amorphous In-Ga oxide (In:Ga = 1:5), Ga atom (bonded to 4 O; 2.76 Å from the defect) at an O vacancy holding one H (charge -1; as H on metal; the missing O was bonded to 1 In and 2 Ga; nearest metals In at 1.9 Å, Ga at 2.0 Å, Ga at 2.8 Å, Ga at 3.5 Å and Ga at 3.6 Å)
functional: LAK on r2SCAN geometries
remark: such values missed their lab check; a learned potential made the glass; it may ionize in a larger cell; metals trap two of the electrons, and in HSE06 such forms are almost never as stable as charge +1
C_Q (e²qQ/h) of ⁷¹Ga: 19.7 MHz

amorphous GaZnO_x (Ga/Zn = 5/1), Ga atom (bonded to 5 O; 3.72 Å from the defect) at interstitial H (charge -1; as H on metal; nearest metals Ga at 1.7 Å, Ga at 1.9 Å, Ga at 2.7 Å, Ga at 3.3 Å and Ga at 3.4 Å)
functional: LAK on r2SCAN geometries
remark: such values missed their lab check; a learned potential made the glass; usually not the lowest form at this charge
C_Q (e²qQ/h) of ⁷¹Ga: -10.6 MHz